First-principles data

At the LAK level, a sheet of ZrSSe [P3m1] (4 layers) shows a valence band maximum below the vacuum level of 6.15 eV.

At the DFT (PBE) level, a sheet of Pt2Se3Te [P3m1] (1 layer) (remark: doubtful) shows a valence band maximum below the vacuum level of 4.91 eV.

At the r2SCAN meta-GGA level, the (001) surface of rock-salt NaBr [Fm-3m] (14.8 Å film) shows a valence band maximum below the vacuum level of 6.66 eV.

At the HSE06@PBE level, a (110) slab of lithium zinc nitride (LiZnN) (about 10 Å thick, with indium in place of the outermost lithium) shows a valence band maximum below the vacuum level of 4.94 eV.

At the HSEsol level, a sheet of W2S3Se [P21/m] (1 layer) (remark: doubtful) shows a valence band maximum below the vacuum level of 5.77 eV.

According to DFT-LDA, the (010) face of orthorhombic Cd3SeTe2 [Imm2] (20.2 Å thick film) has a valence band maximum below the vacuum level of 5.50 eV.

At the DFT-LDA level, the (100) face of orthorhombic Al2PAs [Pmn21] (3.9 Å thick film) shows a valence band maximum below the vacuum level of 6.01 eV.

According to WC, the (100) face of orthorhombic MgCd2S3 [Pmn21] (4.1 Å thick film) has a valence band maximum below the vacuum level of 6.30 eV.

At the DFT (PBE) level, the (11-20) surface of Mg4CdSe5 [R3m] (8.5 Å film) shows a valence band maximum below the vacuum level of 6.06 eV.

At the HSE06@PBE level, the (010) face of orthorhombic silver indium sulfide (AgInS2) [Pna21] (8.2 Å thick film) shows a valence band maximum below the vacuum level of 6.67 eV.

According to DFT (PBE), the (110) face of anatase-type zirconia (4.2 Å thick film) has a valence band maximum below the vacuum level of 5.00 eV.

According to SCAN, the (010) face of monoclinic NaLiSb2Se4 [Cm] (8.6 Å thick film) has a valence band maximum below the vacuum level of 5.02 eV.

At the HSE06 hybrid DFT level, the (11-20) surface of ZrSiC2 [P63mc] (8.3 Å film) shows a valence band maximum below the vacuum level of 4.08 eV.

At the PBE+D3(BJ) level, the (11-20) face of rhombohedral BaMgC2O6 [R-3m] (7.6 Å thick film) shows a valence band maximum below the vacuum level of 6.35 eV.

Experimentally, SiO2 (amorphous) has an ionisation energy of 9.4 eV. At the PBEsol+D3 level, the (001) surface of stishovite (SiO2) [P42/mnm] (6.7 Å film) shows a valence band maximum below the vacuum level of 6.70 eV.

According to DFT (PBE), the (110) face of cubic boron arsenide [F-43m] (11.9 Å thick film) has a valence band maximum below the vacuum level of 5.12 eV.

At the DFT (PBEsol) level, the (11-20) face of trigonal MgZnO2 [P3m1] (4.9 Å thick film) shows a valence band maximum below the vacuum level of 5.74 eV.

According to r2SCAN meta-GGA, the (11-20) face of trigonal Ge2SiC [P3m1] (3.5 Å thick film) has a valence band maximum below the vacuum level of 4.97 eV.

At the DFT (PBE) level, a two-dimensional crystal of orthorhombic WMo3O12 [Amm2] (2-layer slab) (remark: doubtful) shows a valence band maximum below the vacuum level of 8.06 eV.

At the r2SCAN+D3(BJ) level, the (0001) face of lonsdaleite (carbon) (d_slab = 10.4 Å, hydrogen termination) shows a valence band maximum below the vacuum level of 3.29 eV.

At the r2SCAN+rVV10 level, a (110) slab of cesium hexabromoplatinate (Cs2PtBr6) (approximately 8 Å thick) shows a valence band maximum below the vacuum level of 6.67 eV.

At the DFT (PBE) level, a two-dimensional crystal of rhombohedral Sb2Se2Te [R3m] (2-layer slab) (remark: doubtful) shows a valence band maximum below the vacuum level of 5.48 eV.

According to DFT-LDA, the (001) face of monoclinic Al4SiO8 [C2/m] (22.3 Å thick film) has a valence band maximum below the vacuum level of 6.88 eV.

According to DFT (PBE), a (11-20) slab of InGaNAs (around 8 Å in thickness, indices relative to the ordered structure's axes) has a valence band maximum below the vacuum level of 5.08 eV.